Calculated properties

attack of H3PO4(aq) that breaks the Si–N bond of Si(NH2)2(OH)-NHSiH3 (a cluster representing silicon nitride), 1 additional explicit water molecule(s), etchant 1 mol/L, associative pathway
functional: B3LYP-D4/C-PCM
remark: this method missed its lab check; probably overstates the barrier, as another protonated group would leave first; ωB97M-V's Si-N barriers are far below those from measured etch rates
Gibbs energy rise at 25 °C (between the two points that set ωB97M-V's barrier): 39.4 kJ/mol

aqueous cleavage of the Si-O bond of Si(C(CH3)3)(OH)2-OSiH3 (a cluster model of a low-k film or a silane's monolayer) by water (helped by H3PO4), associative pathway, 3 additional explicit waters, etchant concentration 1 mol/L
functional: B3LYP-D4/C-PCM
remark: this method missed its lab check
Gibbs energy rise at 25 °C (between the two points that set ωB97M-V's barrier): 117.4 kJ/mol

the aqueous cleavage of the Si-Sb bond of SiH2(OH)-SbH2 (a cluster model of antimony-doped silicon) by acid hydrolysis with H3O⁺, 3 further explicit waters, etchant at 1 mol/L, associative path
functional: B3LYP-D4/C-PCM
remark: this method missed its lab check; probably too high, as the hydronium must stay beside the bond
Gibbs energy rise at 25 °C (between the two points that set ωB97M-V's barrier): 99.1 kJ/mol

the aqueous cleavage of the Hf-N bond of HfF3-NHHf(OH)3 (a cluster model of the oxidised surface of a nitride of Hf) by H3PO4, 3 further explicit waters, etchant at 1 mol/L, a path on which the metal first binds the new group
functional: B3LYP-D4/C-PCM
remark: this method missed its lab check; the metal has fewer neighbors than in many solids, so may react far more easily than its film; the metal may hold too few waters; ωB97M-V's barriers on metals are below measured ones; forms with a further bridge, which can be much lower, were left out
Gibbs energy rise at 25 °C (between the two points that set ωB97M-V's barrier): 63.9 kJ/mol

rupture of the Si–N linkage of Si(CH3)3-NHSiH3 (a molecular model of SiCN) on attack by HF together with HCl in water, 1 M pre-complexed etchant, +3 explicit H2O, direct reaction, no adduct formed
functional: B3LYP-D4/C-PCM
remark: this method missed its lab check; ωB97M-V's Si-N barriers are far below those from measured etch rates
Gibbs energy rise at 25 °C (between the two points that set ωB97M-V's barrier): 52.8 kJ/mol

the aqueous cleavage of the Si-Si bond of SiHF-Si on an edge of a ten-atom cage cut from silicon and capped with H, as on a (100) face (a cluster model of silicon) by OH⁻ with N(CH3)4⁺, 3 further explicit waters, etchant at 1 mol/L, its parts already together, associative path
functional: B3LYP-D4/C-PCM
remark: this method missed its lab check; rough, as its top isn't a saddle
Gibbs energy rise at 25 °C (between the two points that set ωB97M-V's barrier): 34.0 kJ/mol

Si–N bond cleavage in the silicon oxynitride cluster model Si(OSiH3)2(NH2)-NHSiH3 by H2F3⁻ in aqueous solution, associative pathway, 3 additional explicit waters, etchant concentration 1 mol/L
functional: B3LYP-D4/C-PCM
remark: this method missed its lab check; probably overstates the barrier, as another protonated group would leave first; ωB97M-V's Si-N barriers are far below those from measured etch rates
Gibbs energy rise at 25 °C (between the two points that set ωB97M-V's barrier): 48.5 kJ/mol

Zr-O bond scission in Zr(OH)3-OSi(OH)3 (Zr silicate cluster model) by H2O2 in water without O-O bond cleavage, extra explicit waters: 3, etchant: 1 M, path: new group binds to the metal first
functional: B3LYP-D4/C-PCM
remark: this method missed its lab check; the metal has fewer neighbors than in many solids, so may react far more easily than its film; the metal may hold too few waters; ωB97M-V's barriers on metals are below measured ones; forms with a further bridge, which can be much lower, were left out
Gibbs energy rise at 25 °C (between the two points that set ωB97M-V's barrier): 40.8 kJ/mol